Calculated properties

r2SCAN+U run on Ba3LaTi4O12 (P4/mmm) finished: formation energy = -3.46 eV atom⁻¹
r2SCAN meta-GGA run on Y2CuAl (Amm2) finished: formation energy = -0.31 eV atom⁻¹
r2SCAN meta-GGA run on MnRh4Ga3 (R-3m) finished: formation energy = -0.74 eV atom⁻¹
r2SCAN+rVV10 run on RbLi2NbS4 (I-42m) finished: formation energy = -1.35 eV atom⁻¹
r2SCAN meta-GGA run on FeCo2 (C2/m) finished: formation energy = -0.11 eV atom⁻¹
r2SCAN meta-GGA run on Ca2MgPtO6 (C2/m) finished: formation energy = -2.09 eV atom⁻¹
r2SCAN meta-GGA run on BaCdAs2O7 (P-1) finished: formation energy = -1.87 eV atom⁻¹
r2SCAN+rVV10 run on Cs2Zn3SnAs4 (C222) finished: formation energy = -0.46 eV atom⁻¹
r2SCAN meta-GGA run on Sc6PtGe2Se3 (C2/m) finished: formation energy = -1.41 eV atom⁻¹
r2SCAN meta-GGA run on LiCe3S6 (Cmc21) finished: formation energy = -2.06 eV atom⁻¹
r2SCAN meta-GGA run on Nb6Mo5Cr (Immm) finished: formation energy = -0.07 eV atom⁻¹
r2SCAN meta-GGA run on YScCF2 (P3m1) finished: formation energy = -2.66 eV atom⁻¹
r2SCAN+rVV10 run on Ba2Zn (I4/mmm) finished: formation energy = -0.14 eV atom⁻¹
r2SCAN meta-GGA run on beta-DyAl3 finished: formation energy = -0.47 eV atom⁻¹
r2SCAN+U+rVV10 run on TlFeO2Br2 (Pmm2) finished: formation energy = -0.94 eV atom⁻¹
r2SCAN meta-GGA run on CaPbHgO4 (P2/m) finished: formation energy = -1.48 eV atom⁻¹
r2SCAN meta-GGA run on Hf5ZnIn4 (P4/mmm) finished: formation energy = -0.24 eV atom⁻¹
r2SCAN meta-GGA run on YMg2Ni2 (I4/mmm) finished: formation energy = -0.17 eV atom⁻¹
r2SCAN meta-GGA run on Ni14RhCu (Amm2) finished: formation energy = 0.04 eV atom⁻¹
r2SCAN meta-GGA run on MoTeO6 (R-3) finished: formation energy = -1.45 eV atom⁻¹
r2SCAN+U run on Mg14FeAlO16 (Pmmm) finished: formation energy = -2.90 eV atom⁻¹
r2SCAN meta-GGA run on VW (Pm-3m) finished: formation energy = -0.08 eV atom⁻¹
r2SCAN meta-GGA run on CaLaNi6Pd2B2 (P6/mmm) finished: formation energy = -0.48 eV atom⁻¹
r2SCAN+rVV10 run on BaGa2HfCl8 (P2/m) finished: formation energy = -1.87 eV atom⁻¹
r2SCAN+rVV10 run on Na2ScInBr6 (R3) finished: formation energy = -1.61 eV atom⁻¹
r2SCAN meta-GGA run on Y2RuPt3Ga4 (P-4m2) finished: formation energy = -0.94 eV atom⁻¹
r2SCAN meta-GGA run on Rb2HfO3 (Cmcm) finished: formation energy = -2.70 eV atom⁻¹
r2SCAN meta-GGA run on Mg6PdAg3 (P21/m) finished: formation energy = -0.27 eV atom⁻¹
r2SCAN+rVV10 run on CsRbCa2As2 (P4mm) finished: formation energy = -1.06 eV atom⁻¹
r2SCAN+rVV10 run on Sr2NiGa (R3m) finished: formation energy = -0.27 eV atom⁻¹
r2SCAN meta-GGA run on SrAgVO4 (P21/m) finished: formation energy = -2.35 eV atom⁻¹
r2SCAN meta-GGA run on BaCaGaGe (Amm2) finished: formation energy = -0.62 eV atom⁻¹